Simulation summary

compound	symmetry	system	functional	remark	result
LaAg2Sn	P63/mmc	-	TASK	-	density of states within about 0.4 eV of the Fermi energy 0.521 states/eV per atom
Mn-Al-Tl compound Mn12Al23Tl	Amm2	-	LDA	not the ground state	density of states within about 0.4 eV of the Fermi energy 0.529 states/eV per atom; spin polarization P close to the Fermi level -35.57 %; max. atomic spin moment ms 2.484 μB
tantalum niobium carbide Ta5Nb2C7	R-3m	Cl on the C site (site 3 of 4), with 14.3% chlorine	TM	-	density of states within about 0.4 eV of the Fermi energy 0.322 states/eV per atom
Ga4N3As	Pmn21	neutral Ga vacancy (site 1 of 4), 32-atom cell	r²SCAN	-	density of states within about 0.4 eV of the Fermi energy 0.230 states/eV per atom
Ca-Ni-Bi compound Ca4Ni3Bi8	P-4m2	-	LDA	-	density of states within about 0.4 eV of the Fermi energy 0.687 states/eV per atom
Ti4C3Ge	P63/mmc	Hf substituting for Ti (6-fold site), 3.12% Hf	r²SCAN	-	density of states within about 0.4 eV of the Fermi energy 0.269 states/eV per atom
L12 PtNi3	-	Be on the Ni site, 1 in every 24 substituted	PBEsol	-	density of states within about 0.4 eV of the Fermi energy 1.466 states/eV per atom; spin polarization P close to the Fermi level -46.87 %; cell spin magnetic moment 17.18 μB; max. atomic spin moment ms 0.713 μB
Ti4SnSiN2	P-6m2	As substituting for N, 1 in 8	vdW-DF3-opt1	-	density of states within about 0.4 eV of the Fermi energy 0.623 states/eV per atom
Cu-In compound Cu3In	Immm	-	HSE06	-	density of states within about 0.4 eV of the Fermi energy 0.213 states/eV per atom
titanium aluminum antimonide Ti5AlSb2	C2/c	neutral antisite Ti on the Al sublattice, 32 atoms/cell	r2SCAN+SOC	-	density of states within about 0.4 eV of the Fermi energy 0.956 states/eV per atom
HfTiNiSi2	Pmc21	-	HSE06	-	density of states within about 0.4 eV of the Fermi energy 0.326 states/eV per atom; Hill shear modulus 106.3 GPa; VRH-averaged elastic modulus E 264.4 GPa; maximum phonon frequency at Γ (simulation cell) 466.8 1/cm; mixing energy relative to Ti2NiSi2 and Hf2NiSi2 in the P4/mbm structure 7.482 meV atom⁻¹; Poisson's ratio from the Hill-averaged bulk and shear moduli 0.243
hafnium tantalum niobium carbide Hf2TaNb3C6	P-3m1	-	vdW-DF-C09	-	density of states within about 0.4 eV of the Fermi energy 0.326 states/eV per atom